Calculated properties

revPBE gives a sheet of Hf2ZrTi2S10 an electron affinity of 5.39 eV.

LDA predicts that Pt2CsSe3 in R-3m, No. 166 (+1% biaxial strain in the (10-10) plane) has a lattice constant c of 20.69 Å, a density of 7.696 g/cm³, a mean distance to the nearest neighbour of 2.617 Å, a shortest distance from Se to its first shell of neighbours of 2.433 Å, a longest distance from Se to its first shell of neighbours of 2.512 Å and a strain normal to the (10-10) plane of -0.613 %.

PBE+rVV10L gives Ag2TlI3 in Cmcm, No. 63 (on the lattice of CsAg2I3) a calculated smallest direct gap of 2.274 eV.

r2SCAN predicts that WTaRh3Al7 in P312 (remark: doubtful) has a density of states within about 0.4 eV of the Fermi level of 0.611 states/eV per atom.

PBEsol predicts that VScAs2 in R-3m, No. 166 (-0.8% biaxial strain in the (0001) plane) has a volume of 17.6 Å³ per atom.

PBE gives CrNiO3 in R3, No. 146 a volume of 9.5 Å³ per atom.

PBEsol predicts that Zn2Hg2Se3Te in Pm (at 6 GPa) has a volume of 24.0 Å³ per atom.

PBEsol gives PtMnTe2 in Pmma, No. 51 a magnetic moment of 0.80 μB per atom.